Q: What does r2SCAN on HSE06 geometries give for a defect pair of substitutional tantalum on the zirconium site and a vacant oxygen site in monoclinic ZrO₂ (space group P2₁/c) (charge 0, spin 1/2, on the O site with 4 Zr at a mean 2.21 Å, about C1 symmetry, nucleus: Zr with 7 O at 2.04 to 2.27 Å, 3.58 Å from the atom with the most spin) (remark: not checked against measurements)?
A: The e²qQ/h (⁹¹Zr) is -21.9 MHz.